Computed values

Formula  Symmetry  System  observed  Method  Result
V10CoNi  #12  -  -  GGA-PBEsol  K_0 212 GPa
Si-III  -  -2% biaxial strain in the (001) plane  Si (Si-III (gamma), cubic, Ia-3): density = 2.559 g/cm³ (metastable, after pressure release)  r2SCAN meta-GGA  volumetric mass density 2.626 g/cc; mean nearest-neighbour (NN) spacing 2.312 Å; distance from silicon to the closest atom in its first coordination shell 2.312 Å; distance from silicon to the furthest atom in its first coordination sphere 2.377 Å; lattice strain perpendicular to the (001) planes 0.884 %